At the r²SCAN on r²SCAN+rVV10 geometries level, a C atom (bonded to H and 2 C, and to Ru of the surface; one of 4 alike) of intact adsorbed phenol on clean (110)-oriented RuAl surface (adsorbed at an areal density of 1.00/nm²) shows a ground-state q_Bader(C) of -0.06 e, an atoms-in-molecules (AIM) charge on C with the core vacancy present and its charge counted of -1.18 e, an extra electrons in the adsorbate's Bader volumes with the core hole relative to the ground state (overestimate of charge transfer) of 0.85 and an initial-state C 1s CLS range over like atoms (max − min) of 0.31 eV.
According to r2SCAN, one impact of a neutral 25 eV Ar atom on clean Si(100) surface with the p(2×2) buckled-dimer reconstruction (incident at 55° from the normal, on a line that passes 0.80 Å from Si at the top and 1.31 Å from Si 1.4 Å below the top, slab at 0 K, at the moment of the greatest force on the projectile) (remark: not checked against measurements; one trajectory, not a mean) has a potential energy relative to the slab at rest and the projectile at infinity of 6.99 eV.
According to HSE06//r²SCAN+rVV10, the reaction O(g) → O(surface) on Ge(111) with 1 ML on-top H (one per top Ge) and 1.6 O/nm² adsorbed (1.25 nm² surface cell) (remark: r2SCAN+rVV10 missed its lab check on metals) has a coverage-averaged reaction energy, 0 → this coverage of -5.19 eV.
At the HSE06-D3(BJ)//r²SCAN+rVV10 level, the etch step (*O)SiF(CH3)2 + HF(g) + NH3(g) → *OH + NH3(g) + SiF2(CH3)2(g) (HF breaking the last Si-O back bond, with NH3 as the proton's relay) on hydroxylated α-cristobalite SiO2(101) (4.9 OH/nm², single silanols) (1.63 nm² surface cell) (remark: not checked against measurements) shows an energy of reaction for infinitely separated reactants and products of 0.07 eV, an energy change on forming the adsorbed products from the separated reactants of -1.11 eV and an energy cost of releasing both volatile products from the surface into the gas phase of 1.18 eV.